Simulation summary

| Formula | System | Theory | Remark | Energy (enthalpy) referenced to the AbbA BccB stacking [meV per unit cell] | van der Waals gap (distance between facing atomic planes) [Å] | Δφ (electrostatic potential in vacuum, above minus below) [mV] |
|---|---|---|---|---|---|---|
| parallel bilayer of GaSe with its upper layer shifted 5/12 of the cell's long diagonal from AbbA AbbA stacking | under a vertical pressure of 4 GPa, sites lettered from the bottom, anions in capitals, AbbA BccB is at 1/3 | r2SCAN+rVV10 | not checked against measurements | 25.69 | 2.897 | -29.8 |